Computed values

WC predicts that neutral V_{Te} in a sheet of Cl₂PtTe (calculated in a cell of 32 atoms) has an IP of 6.46 eV. DFT (PBEsol) predicts that the (110) surface of Sr2RuH6 in Fm-3m (8.0 Å film) has an IP of 3.95 eV. DFT (PBEsol) gives the AlCrF₆ (112̄0) surface in R3̄ (9.9 Å slab) an IP of 7.47 eV. vdW-DF2 gives the Ba₂CI₂N₂ (010) surface in C2/m (4.7 Å slab) an IP of 5.55 eV.